DFT results

Calculations on V3W3B4 (Amm2, #38) with r2SCAN yield a mean V Bader volume of 9.2 Å^3, a mean W Bader volume of 13.7 Å^3 and a mean B Bader volume of 9.3 Å^3.

With r2SCAN, we obtain for Sc6AuZn5 (Cmmm, #65) a shortest Sc–Zn bond length of 2.84 angstrom and a shortest Sc–Au bond length of 2.89 angstrom.

Calculations on Mg3Ag3Zn2 (Immm, #71) with r2SCAN yield an Ag 4d electron count per atom (filled states) of 9.9, an EF-referenced center of mass of the occupied Ag 4d partial DOS of -5.54 eV, a Zn 3d electron count per atom (filled states) of 10 and an EF-referenced center of mass of the occupied Zn 3d partial DOS of -7.76 eV.

Calculations on CaHg3F8 (Pm-3m, #221) with r²SCAN+SOC yield a r²SCAN energy gap with spin-orbit interaction of 2.00 eV.

With r2SCAN, we obtain for YbNiGa (Pnma) an ε2^inter(0.5 eV) of 88, an ε2^inter(0.75 eV) of 68, an ε2^inter(1 eV) of 39, an ε2^inter(1.25 eV) of 28, an ε2^inter(1.5 eV) of 20 and an ε2^inter(2 eV) of 17.

Calculations on Na2NiAlO4 (P2/m, #10) with r²SCAN+U yield a formation energy from the elements of -2.10 eV atom⁻¹.

Calculations on HfTi2AlN (Cmcm, #63) with r2SCAN yield a mean imaginary part of the interband dielectric function from 800 to 2500 nm of 24.

Calculations on BaCaRu2O8 (R-3, #148) with r2SCAN yield a stiffness coefficient c15 of -0.1 GPa.

Calculations on K2TlCrI6 (R-3) with r²SCAN+U+rVV10 yield a K 3p electron count per atom (filled states) of 6.0, an occupied K 3p band centre relative to the VBM of -13.25 eV, a Tl 6s electron count per atom (filled states) of 1.9, an occupied Tl 6s band centre relative to the VBM of -4.13 eV, a Tl 6p electron count per atom (filled states) of 1.1 and a Cr 3d electron count per atom (filled states) of 4.7.

With r2SCAN, we obtain for La3Ni6Sb5 (Pmmn, #59) a worst-axis resistivity scaling figure of merit ρ0 × λ of 40.1 ×10⁻¹⁶ Ω m².

Calculations on MgMn4Sn6 (I-42m) with r2SCAN yield a dNN(Mn–Mn) of 2.58 angstrom, a shortest Mn–Sn bond length of 2.61 angstrom and a shortest Mg–Sn bond length of 3.23 angstrom.

With r2SCAN, we obtain for Ti3TaIn2 (P4/mmm, #123) a shortest Ti–Ta bond length of 2.79 angstrom and a shortest Ti–In bond length of 2.93 angstrom.

With r2SCAN, we obtain for Sc5PdAg4 (P4/mmm, #123) an atomic volume of 19.5 Å³/atom.

With r2SCAN, we obtain for Sc6CBi2 (Fm-3m, #225) a Bi 6p electron count per atom (filled states) of 3.9 and an EF-referenced center of mass of the occupied Bi 6p partial DOS of -3.79 eV.

With r2SCAN, we obtain for CaIrZn (Imma, #74) an ε2^inter(3 eV) of 8.7 and an ε2^inter(5 eV) of 5.4.

Calculations on Ba2PdAg3Bi4 (P-4m2, #115) with r²SCAN+rVV10 yield a real part of the relative permittivity at 633 nm of 4.6 and an imaginary dielectric function ε2(633 nm) of 11.

With r2SCAN, we obtain for ScV2Ru3 (P4/mmm, #123) (remark: metallic, and in good metals electrons carry most of the heat) a bulk-to-shear modulus ratio of 2.15, a longitudinal sound velocity of 6.30 km/s, a transverse acoustic velocity of 3.37 km/s, an average elastic wave velocity vm of 3.77 km/s, a Debye temp. of 462 K and a lower limit of lattice thermal conductivity of 1.2 W m⁻¹ K⁻¹.

Calculations on KFe2(HSeO3)(SeO3)3 (P2, #3) with r²SCAN+U yield a K0 of 44 GPa.

Calculations on CaLaPdSi3 (Fmmm) with r2SCAN yield an atomic volume of 21.5 Å³/atom.

Calculations on RbMnP2S7 (C2, #5) with r²SCAN+rVV10 yield a plasma frequency of 0.54 eV, a square root of the mean-square Fermi velocity of 1.64 ×10⁵ m/s, an electrical resistivity times electron MFP of 290 ×10⁻¹⁶ Ω m², a minimum unscreened plasma frequency of 0.27 eV, a largest intraband plasma frequency of 0.64 eV and a ρλ product along the best axis of 212 ×10⁻¹⁶ Ω m².

With r2SCAN, we obtain for NpMoO4(OH)2 (P-1) an absolute value of the spin moment μS at the Np site (SOC included) of 2.33 Bohr magnetons and a total spin magnetic moment with spin-orbit coupling of 2.87 μB per formula unit.

Calculations on Ru2InP (Pmmn, #59) with r2SCAN yield a CIE 1976 lightness of 71, an a* of 1, a b* of -4 and a colour coordinate C* (CIELAB) of 4.

Calculations on Li2MnUTe4 (P2/m, #10) with HSE06 yield a theoretical band gap of 1.08 eV.

Calculations on epsilon-vanadyl phosphate (Cc, #9) with r2SCAN yield a hole effective mass at 8 degrees from the crystallographic a direction of 2.2 m0, a mh* (∥ b) of 2.7 m0 and a mh at 8° to the (001) plane normal of 5.5 m0.

Calculations on Ba3TiMo2O9 (C2, #5) with r²SCAN+U shifted to the HSE06 gap yield a theoretical absorption onset energy minus bandgap of 0.41 eV, a threshold energy for direct absorption of 10 per micrometer of 1.75 eV, a 589 nm absorption coefficient due to k-conserving transitions of 28 per μm and a limiting efficiency of a 0.5-micrometre-thick solar cell based on the direct absorption spectrum of 20.0 %.

Calculations on Rb2LiAlF6 (R-3m) with r²SCAN shifted to the HSE06 gap yield a RI (long-wavelength limit) of 1.43, an ε_inf of 2.06, a n at 589 nm of 1.44, a long-wavelength birefringence of 0.002, a Δn(589 nm) of 0.002 and an Abbe number of 130.

Calculations on CsAlVF6 (Imma, #74) with r²SCAN+U yield a mean V spin moment together with the spin it induces in its surroundings of 3 Bohr magnetons.

Calculations on YNiSb (P63mc, #186) with r2SCAN yield a plasma frequency of 1.28 eV, a square root of the mean-square Fermi velocity of 3.52 ×10⁵ m/s, an electrical resistivity times electron MFP of 131 ×10⁻¹⁶ Ω m², a minimum unscreened plasma frequency of 1.02 eV, a largest intraband plasma frequency of 1.40 eV and a ρλ product along the best axis of 128 ×10⁻¹⁶ Ω m².

Calculations on Ba3Fe2RhO9 (P-3m1) with HSE06 yield a theoretical minimum direct band gap of 1.17 eV.

With r2SCAN, we obtain for KNa2GaO3 (Pnma, #62) a K 3p electron count per atom (filled states) of 5.9, an occupied K 3p band centre relative to the VBM of -12.41 eV, a Ga 4s electron count per atom (filled states) of 0.6, an occupied Ga 4s band centre relative to the VBM of -6.10 eV, a Ga 4p electron count per atom (filled states) of 0.9 and an occupied Ga 4p band centre relative to the VBM of -2.43 eV.

With r²SCAN+rVV10, we obtain for vanadium(V) oxide (P21/c, #14) a stiffness coefficient c11 of 60.0 GPa, a stiffness coefficient c12 of 13.6 GPa, a stiffness coefficient c13 of 17.2 GPa, a stiffness coefficient c22 of 35.1 GPa, a stiffness coefficient c23 of 19.3 GPa and a stiffness coefficient c33 of 46.3 GPa.

With r²SCAN+rVV10, we obtain for C2H5BrN6PbS (P21/c, #14) a Pb 6s electron count per atom (filled states) of 1.9, an occupied Pb 6s band centre relative to the VBM of -6.27 eV, a Pb 6p electron count per atom (filled states) of 1.2, an occupied Pb 6p band centre relative to the VBM of -3.19 eV, a C 2p electron count per atom (filled states) of 2.0 and an occupied C 2p band centre relative to the VBM of -6.40 eV.